Calculated properties

formula & symmetry & case & theory & remark & result \\
\hline
copper gold oxide CuAuO₂ & I4₁22 & - & PBEsol+DMFT & - & largest long-lived d-shell local moment in the paramagnetic state 0.000 Bohr magnetons; maximum short-time (τ = 0) d-shell moment 0.228 Bohr magnetons \\
TaAs2 & I4/mmm & (101) surface, 9.5 Å film & MS1 & doubtful: it includes the strain energy of another functional's geometry & surface formation energy 0.76 J m-2 \\
Ta₂Zr₄SiC₄ & C2/m & - & r2SCAN & - & bulk elastic modulus 182 GPa \\
Sc4InGaN2 & P-6m2 & (11-20) surface, 4.8 Å film & r2SCAN & - & surface formation energy 1.57 J m-2 \\